Computed values

InMnVBr6 (indium manganese vanadium bromide) [P312] by DFT-r2SCAN -> lowest optical phonon frequency at Γ (imaginary shown as negative) 37.42 cm⁻¹
CsCuF5 (cesium copper fluoride) [Immm] by DFT-r2SCAN -> θD from elastic constants 248.8 K
Y3RuAl3Si2 [P-62m] by DFT-r2SCAN -> DOS near EF (about ±0.2 eV) 0.306 states/eV per atom
Hf-Cu-Zn compound Hf3CuZn2 [P4/mmm] by DFT-r2SCAN (remark: without LO-TO splitting) -> highest-frequency Γ mode without LO–TO splitting 174 cm⁻¹